r²SCAN+D3(BJ) gives a V_Hf⁰ center in trigonal TaHfTe4 (P-3m1, trigonal) (24-atom cell) a density of states within about 0.4 eV of the Fermi level of 0.585 states/eV per atom.
PBE+D3(BJ) predicts that η2-CuAl has a density of states within about 0.4 eV of the Fermi level of 0.208 states/eV per atom.
r²SCAN predicts that an As_C center in triclinic Si3C (P-1, triclinic) (1 in 8) has a density of states within about 0.4 eV of the Fermi level of 0.136 states/eV per atom.
GFN1-xTB (tight binding) gives a B_Ge center (site 9 of 15) in monoclinic SnGe15 (Cm, monoclinic) (1 in 30) a density of states within about 0.4 eV of the Fermi level of 0.112 states/eV per atom.
r²SCAN predicts that MgY2Ge2 (P4/mbm) has a density of states within about 0.4 eV of the Fermi level of 0.255 states/eV per atom.
r²SCAN predicts that a V_Si⁰ center (next to 1 Co, 3 Ni and 1 Si) in monoclinic NiCoHfSi2 (C2/m, monoclinic) (30-atom cell) has a density of states within about 0.4 eV of the Fermi level of 0.593 states/eV per atom.
LDA gives a 2D sheet of NbS2 a density of states within about 0.4 eV of the Fermi level of 0.695 states/eV per atom.
r²SCAN predicts that Nb2W2Al11Zn (Immm) (middle pair) has a density of states within about 0.4 eV of the Fermi level of 0.230 states/eV per atom and an interaction energy of the pair (negative for attraction) of 0.125 eV.
r²SCAN gives a Sn_Al center (next to 1 Cu and 6 Pt) in rhombohedral Al4CuPt3 (R3, rhombohedral) (25% Sn) a density of states within about 0.4 eV of the Fermi level of 0.267 states/eV per atom.
r²SCAN gives rhombohedral Zn4NaAs3 (R-3m, rhombohedral) a density of states within about 0.4 eV of the Fermi level of 0.032 states/eV per atom.
r²SCAN predicts that an As_P center in rhombohedral InP3 (R-3m, rhombohedral) (4.17% As) (remark: doubtful) has a density of states within about 0.4 eV of the Fermi level of 0.102 states/eV per atom.
r²SCAN predicts that a V_Si⁰ center in rhombohedral TaSiC2 (R3m, rhombohedral) (28-atom cell) has a density of states within about 0.4 eV of the Fermi level of 0.263 states/eV per atom.
r²SCAN gives an As_Ge center (site 2 of 2) in R8 Ge (1 in 32) a density of states within about 0.4 eV of the Fermi level of 0.164 states/eV per atom.
PBEsol predicts that tetragonal Pt2LaSi2 (I4/mmm, tetragonal) has a density of states within about 0.4 eV of the Fermi level of 0.603 states/eV per atom.
PBEsol predicts that a V_W⁰ center (site 2 of 2) in a sheet of W2NbS3Se3 (27-atom cell) has a density of states within about 0.4 eV of the Fermi level of 0.452 states/eV per atom.
r²SCAN+rVV10 gives NbW3Se8 (Pmm2) (remark: doubtful) a density of states within about 0.4 eV of the Fermi level of 0.249 states/eV per atom.